Calculations on Si nitride Si-N bond cleavage by F⁻ (Si(NH$_2$)F$_2$-NHSiH$_3$ cluster, water as solvent) (explicit solvation by 3 further H2O, 1 mol dm⁻³ etchant, by an associative mechanism) with r²SCAN-D4/SMD//B3LYP-D4 (remark: this method missed its lab check) yield a Gibbs energy of the seventh transition state relative to the separated reactants (Si-N breaks, 25 °C) of 10.8 kJ/mol and a Gibbs energy of the product complex relative to the separated reactants (25 °C) of -56.7 kJ/mol.
With PBE0-D3(BJ), we obtain for the gas-phase reaction AuCl(OH2) → AuCl + H2O a Au-O distance to the leaving ligand in the reactant of 2.131 Å, a total Wiberg-Mayer bond order to the leaving ligand of 0.25, a relaxed force constant of the bond that breaks of 130 N/m, a Bader charge on the leaving ligand in the reactant of 0.13 e and an electronic dissociation energy to unrelaxed fragments of 116 kJ/mol.
With optB88-vdW//rev-vdW-DF2, we obtain for BH$_2$OC(CH$_3$)(CHC(CH$_3$)(O)) adsorbed on the Ni(111) surface (remark: the same calculation in rev-vdW-DF2 missed its lab check on binding energies) a harmonic free energy of adsorption at 10 Pa (200 °C) of 0.04 eV, a harmonic free energy of adsorption at 10 Pa (300 °C) of 0.35 eV and a harmonic free energy of adsorption at 10 Pa (400 °C) of 0.65 eV.
With r²SCAN-D4//ωB97X-D3(BJ), we obtain for the reactant complex of the gas-phase reaction MoOF4 + Si(NH2)4 → Mo(NHSi(NH2)3)(OH)F4 (singlet; second reactant: a molecular model of an amino group; surface modeled: silicon nitride) (remark: not checked against measurements) an enthalpy at 298 K relative to the separated reactants of -68.4 kJ/mol.
Calculations on the reaction Si-H* + SiH2I2 → Si-SiH2I* + HI on Si(100)-(2×1) with two H per dimer, one on each dimer atom (cell footprint 1.18 nm²) with optB88-vdW//r²SCAN+rVV10 (remark: r2SCAN+rVV10 missed its lab check on barriers; other bonds change too; the saddle may be that of another motion) yield an activation barrier (from the adsorbed state) of 1.52 eV, a transition-state energy (relative to the separated reactants) of 1.01 eV and a largest barrier from a minimum on the path itself of 1.70 eV.
Calculations on HfCl(OH)$_2$ → Hf(OH)$_2$ + Cl (gas phase) with r²SCAN-D4//ωB97X-D3(BJ) (remark: not checked against measurements) yield a bond dissociation energy at 0 K of 5.65 eV.
With transition-state theory on r²SCAN+rVV10, we obtain for the reaction Sc-O + H2O → Sc-OH + H-O of one molecule with one Sc-O bond in Sc$_2$O$_3$ in the amorphous state (one bond selected for low E$_{TS}$, r = 2.02 Å, CN(attacked Sc) = 6 O, CN(leaving O) = 3 Sc, θ(Sc–O–Sc) = 98° and 123° relative to the bond) (remark: not checked against measurements; a learned potential made the glass; other bonds change too; the search is unsure in glasses with a metal; the attacked bond doesn't fully break; no tunnelling or back reaction) a log10 of the rate constant in s⁻¹ (once the molecule is beside the bond, 400 °C) of 12.7, a log10 of the rate per bond in s⁻¹ (in equilibrium with the gas at 1 bar, 400 °C) of 5.4, a log10 of the rate constant in s⁻¹ (once the molecule is beside the bond, 900 °C) of 12.8 and a log10 of the rate per bond in s⁻¹ (in equilibrium with the gas at 1 bar, 900 °C) of 5.0.
With rev-vdW-DF2, we obtain for decomposition of adsorbed Ir(C$_2$H$_5$)F$_5$ to adsorbed IrF$_5$ and adsorbed C$_2$H$_5$ on the Ir(111) surface (remark: this method puts whole depositions too far uphill) a reaction energy (each species adsorbed separately) of -0.33 eV.
Calculations on the gas-phase dissociation HfCl(OH)2⁻ → Hf(OH)2⁻ + Cl with ωB97M-V//ωB97X-D3(BJ) (remark: not checked against measurements) yield a dissociation energy at 0 K of 5.67 eV.
Calculations on the gas-phase silylation reaction SiH$_2$Cl$_2$ + SiH$_4$ → SiH$_3$SiH$_2$Cl + HCl with r²SCAN-D4//ωB97X-D3(BJ) (remark: not checked against measurements) yield an activation enthalpy at 298 K (from separated reactants, singlet path) of 208.1 kJ/mol.
With r²SCAN+rVV10 on rev-vdW-DF2 geometries, we obtain for an ordered monolayer of the thiol C18H38S (R-SH → RS* + ½ H2, R = octadecyl) on bare Cu(111) (3.64 molecules per nm², 1 per cell) (remark: this kind of calculation missed its lab check; without the metal adatoms that real thiolates bind; such changes were mostly too negative) a change in work function on coating of -1.05 eV.
With ωB97M-V//ωB97X-D3(BJ), we obtain for the process e⁻ + Mo(CO)(PF$_3$) → Mo(CO) + PF$_3$⁻ (dissociative attachment, gas phase) (remark: not checked against measurements; a ground state's spin is unsure) a thermochemical threshold energy at 0 K of 1.82 eV.
With harmonic transition-state theory on RPBE//rev-vdW-DF2, we obtain for the reaction SiH3Cl* → SiH3* + Cl* on Ni/Si-terminated NiSi(010) (axes b < a < c) (remark: a pose with a barely broken bond is lower) a log10 of the backward rate constant in s⁻¹ (300 °C, per site at unit coverages) of 4.8.
With r²SCAN+rVV10, we obtain for one NO molecule in densified amorphous SiO2 (at one cell's lowest site, centred 2.96 Å from the nearest atom of the undisturbed glass, closest contact N to O 2.88 Å) (remark: not checked against measurements; the glass is a bond-switching model; the search can miss sites where the gas takes an electron or reacts) a solution energy (from the free gas, negative if bound) of -0.37 eV and a zero-point correction to the solution energy of 0.03 eV.
Calculations on hcp Re (P63/mmc) ((10-11) top surface, current in that plane and perpendicular to [-12-10], single crystal with fully diffuse surfaces) with PBEsol + a Boltzmann size-effect model (remark: not checked against measurements; the lattice has imaginary phonons at 295 K in one or more functionals) yield a square-wire resistivity at 295 K (5 nm wide) of 20.4 μΩ cm, a square-wire resistivity at 295 K (10 nm wide) of 15.4 μΩ cm and a square-wire resistivity at 295 K (20 nm wide) of 12.9 μΩ cm.
With LAK on r²SCAN geometries, we obtain for a Ga atom (bonded to 4 O; 3.99 Å from the defect) at an O vacancy holding one H (charge +1; as H on metal; the missing O was bonded to 1 In, 1 Ga and 1 Zn; nearest metals Ga at 1.8 Å, Zn at 2.1 Å, In at 2.4 Å, Zn at 3.0 Å and Ga at 3.5 Å) in InGaZnO$_4$ in the amorphous state (remark: such values missed their lab check; a learned potential made the glass; includes a lasting rearrangement of the glass; the sign means little, as η is near 1) a quadrupole coupling C_Q of ⁷¹Ga of -6.0 MHz.